Within SCAN+rVV10, a substitutional Mn impurity at the Hg site in zinc-blende HgSe (substitution level 1/16) (remark: doubtful: it includes the strain energy of another functional's geometry) is found to have a substitution energy E_sub of -1.24 eV.
Within PBEsol, the (311) surface of VPt3 (Pm-3m) (7.0 Å film) is found to have an electronic DOS in a window of about ±0.2 eV centered on the Fermi energy of 1.010 states/eV per atom, a spin polarization P close to the Fermi level of 30.19 % and a maximum local spin moment of 0.953 Bohr magnetons.
Within HSE06, P substituting for N (next to 6 Al) in In3GaAl4N8 (R-3m) (3.12% P) is found to have a theoretical largest spacing between adjacent energy levels near the Fermi level of 2.190 eV and a theoretical ε(lowest unoccupied) − ε(highest occupied) of 2.190 eV.
A substitutional Ti impurity at the Nb site in Ba2LaNbO6 (R-3, No. 148) (substitution level 1/4) was studied in r²SCAN, where its length of lattice vector a equals 6.129 Å, its c-axis lattice parameter equals 14.78 Å, its mean dopant–neighbour distance over the 6 closest atoms equals 1.982 Å and its relative variation of the volume per atom equals -0.905 %.
the Cd2OS(110) surface (Cmc2_1, No. 36) (thickness t = 10.5 Å) was studied in r2SCAN+SOC (remark: doubtful: the cells may differ in a second way, such as a distortion that only some of them made, so their differences needn't come from the stated change), where its E_vac − E_CBM equals 4.75 eV.
CdHg3ZnTe5 (Cm) was studied in optB88-vdW, where its theoretical ε(lowest unoccupied) − ε(highest occupied) equals 0.000 eV.
A substitutional Hg impurity at the Ag site in Ag2Mg4Pd (R-3m, No. 166) (substitution level 1/8) was studied in PBEsol, where its substitution energy E_sub equals -0.28 eV.
Within LDA, the AgGaOS(110) surface (P2_1/c, No. 14) (thickness t = 9.2 Å) is found to have an IP of 6.04 eV.
A neutral Pt-on-Ag antisite defect in Ag3Pd2Pt (P-3m1, No. 164) (36-site supercell, all Δμ = 0 relative to the elemental phases) was studied in PET-OMat-S (machine-learned potential), where its formation enthalpy equals 0.17 eV.
Within MACE-MPA-0 (machine-learned potential), Co6V7 (R-3m, No. 166) is found to have a frequency of the lowest Γ-point optical mode (negative values denote imaginary frequencies) of 82.25 cm-1.
Within HSE06, B2Fe3Zr (P6/mmm, No. 191) is found to have a magnetic moment per atom of 1.24 μB/atom.
Within PET-MAD-S 1.6 (machine-learned potential), InGa4P3As2 (Imm2) is found to have a volume of 22.3 A^3/atom.
BaSr2CrF8 (P-1) was studied in HSE06, where its volume equals 16.8 A^3/atom.
A neutral Ga-on-Al antisite defect (site 1 of 3) in Al6GaN8Y (P-42m, No. 111) (32 atoms per supercell) was studied in GW (G0W0 from r2SCAN), where its theoretical largest spacing between adjacent energy levels near the Fermi level equals 3.903 eV and its theoretical ε(lowest unoccupied) − ε(highest occupied) equals 3.903 eV.
Within HSE06, Cd2Pb4Se5Te (C2, No. 5) is found to have an E_form of -0.56 eV/atom.
Mg substituting for Si (site 2 of 4) in SiO2 (P1) (1 in 8) was studied in r²SCAN, where its total magnetization of the cell equals 2 Bohr magnetons, its maximum local spin moment equals 0.617 Bohr magnetons and its median of the energy distribution of optical transitions equals 8.992 eV.